| compound | theory | remark | Em(W_Mo–V_Mo) along [310] [eV] | Em(W_Mo–V_Mo) along [-130] [eV] | migration activation energy Em of interstitial(cy) W parallel to [310] [eV] | migration activation energy Em of interstitial(cy) W parallel to [-130] [eV] |
|---|---|---|---|---|---|---|
| W diffusion along the Σ5 (001) twist grain boundary in bcc Mo | RPBE | the same calculation in r2SCAN missed its lab check | 0.99 | 0.99 | 1.35 | 1.35 |